First-principles data

PBEsol gives Ni2GeO4 (Fd-3m) (+0.8% biaxial strain in the (001) plane) a harmonic mean of the directional hole effective masses of 1.609 mₑ, a largest local magnetic moment (spin contribution) of 1.539 μB, a strain energy of 1.091 meV/atom and an average in-plane stress (tensile positive) of 2.314 GPa. As measured, unstrained Ni2GeO4 (cubic, Fd-3m) has an ordered moment of 2.2 μB (for Ni, 4.2 K).